Calculated properties

pyridine(ads) on the bare (10-10) facet of Ru (molecularly adsorbed at 1.09 per nm²) was studied in r²SCAN+rVV10, where its shortest C(adsorbate)-Ru(surface) bond length equals 2.16 Å, its shortest N(adsorbate)-Ru(surface) bond length equals 2.09 Å, its largest C-N bond length change upon adsorption equals 0.117 Å, its largest Δr(C–C) upon adsorption equals 0.109 Å and its largest C-H bond length change upon adsorption equals 0.021 Å.